DFT results

Crystal; Symmetry; Theory; Remark; Result
Ba2IrAgN; P4/mmm; r2SCAN+rVV10; -; "optical absorption per unit volume of a small spherical particle in water between 400 and 700 nm 20 μm²/μm³; optical absorption per unit volume of a small spherical particle in water between 700 and 1350 nm 6.6 μm²/μm³"
Nb₂WMn; Fm3̄m; r²SCAN; -; "dip position in the reflection spectrum 400 nm; reflectance R(λ_dip) 51 %"
LaNi₅B₂; Immm; r²SCAN; -; "electric field gradient Vzz at La -15.9 ×10²¹ V/m²; (Vxx − Vyy)/Vzz at the La site 0.77; La NQCC (absolute value) 79.0 MHz; highest-frequency La NQR line 15.9 MHz; electric field gradient Vzz at B 0.32 ×10²¹ V/m²; (Vxx − Vyy)/Vzz at the B site 0.27"
YAu₂GaAl; P4/nmm; r²SCAN; -; computed energy gap including spin-orbit interaction 0.00 eV
NdPdSb; P6₃/mmc; r²SCAN; metallic, and in good metals electrons carry most of the heat; "B/G 2.54; speed of longitudinal sound waves 4.03 km s⁻¹; shear wave velocity 2.05 km s⁻¹; average sound speed v_avg 2.30 km s⁻¹; Debye temperature TD 236 K; κL,min 0.54 W/mK"
Pd₉AgZn₂; P4/mmm; r²SCAN; -; "imaginary dielectric function ε2 (interband only) at 3 eV 8.7; imaginary dielectric function ε2 (interband only) at 5 eV 5.1"
Mg₃Hf₂; R3̄m; r²SCAN; -; "plasma energy ħω_p 3.80 eV; root-mean-square Fermi velocity 5.83 ×10⁵ m/s; ρλ 21.0 ×10⁻¹⁶ Ω m²; minimum plasma energy ħω_p 3.26 eV; maximum plasma frequency 4.04 eV; product of bulk resistivity and mean free path (ρ0λ) along the optimal axis 18.4 ×10⁻¹⁶ Ω m²"
Rb₂Tl₂Cl₅; Ima2; r2SCAN+rVV10; -; "Bader partial charge averaged over Rb sites 0.88 e; Bader partial charge averaged over Tl sites 0.87 e; Bader partial charge averaged over Cl sites -0.70 e"
SrB₄O₇; Pmn2₁; r²SCAN; -; bulk modulus B 160 GPa
BaMg2AgSi; I4mm; r²SCAN; -; "unscreened free-electron (Drude) plasma energy 3.89 eV; minimum unscreened ħω_p over polarizations 3.70 eV; lowest plasmon energy 10.17 eV; solar absorptance αs (opaque) 48 %; light transmittance τv of a 10 nm layer 22 %; hyperbolic bandwidth 0.00 eV"
K₂WCl₆; C2/m; r2SCAN+U+rVV10; -; "number of 3p electrons per potassium atom in filled states 6.0; occupied K 3p band center relative to the valence band maximum -12.49 eV; number of 5d electrons per tungsten atom in filled states 4.2; number of 3p electrons per chlorine atom in filled states 5.5; occupied Cl 3p band center relative to the valence band maximum -2.60 eV"
Ga₅Sn₄; I4/mmm; r²SCAN; -; crystal density 6.80 g/cm3
Ra3InS4Cl; I4/mcm; r2SCAN+rVV10; -; occupied Cl 3p band center relative to the valence band maximum -3.00 eV
YSiS₃; P2₁/c; r²SCAN; -; "number of 4d electrons per yttrium atom in filled states 1.6; number of 3p electrons per silicon atom in filled states 2.4; number of 3p electrons per sulfur atom in filled states 4.7; occupied S 3p band center relative to the valence band maximum -2.67 eV"
Cs3Nb2S11; P21/c; r2SCAN + SOC; -; "energy separation of the spin-split valence bands 0.00 meV; valence-band linear Rashba/Dresselhaus spin-splitting coefficient 0.00 eV Å; conduction-band spin splitting 0.00 meV; coefficient α of the linear-in-k spin splitting in the conduction band 0.00 eV Å"
CsPt(HF₂)F₄; C2; r²SCAN; -; energy separation ΔE to the next valence band 0.02 eV